Computed values

compound & space group & system & method & remark & result & experiment \\
\hline
Sn$_{2}$Fe$_{5}$As & Pbam & - & GGA-PBE & - & lattice parameter along the a axis 5.293 Å; unit cell dimension b 10.26 Å; lattice constant c 4.245 Å & - \\
SnCa$_{2}$GeF$_{8}$ & P4mm & - & LDA & doubtful: it includes the strain energy of another functional's geometry & formation energy per atom -3.30 eV/atom & - \\
CoRuBr$_{6}$ & P$\bar{3}$1m & - & PBE+D3(BJ) & - & net magnetic moment μ 0.12 μB/atom & - \\
Nb$_{2}$TaN$_{3}$ & Amm2 & under uniaxial strain of -2% in the [100] direction & GGA-PBE & - & longest center-to-vertex distance in the N coordination polyhedron 2.214 Å; mean ε$_{trans}$ 0.431 % & - \\
SrZrNi4P4 & C2/m & - & SevenNet-l3i5 (machine-learned potential) & - & bulk modulus B$_{0}$ 127 GPa & - \\
Hf3ZrO8 & P1 & P1 order with 41% unlike pairs & MACE-MPA-0 (machine-learned potential) & - & energy per atom referenced to the P1-ordered phase with 50% unlike pairs 0.222 meV/atom & - \\
Na3TaNb2O9 & Amm2 & - & MACE-MPA-0+D3(BJ) (machine-learned potential) & - & cell volume per atom 12.7 Å³ per atom & - \\
A15 Cr$_{3}$Si & - & - & PET-OMat-S (machine-learned potential) & - & formation energy per atom -0.34 eV/atom & formation enthalpy -140 kJ/mol (298 K) \\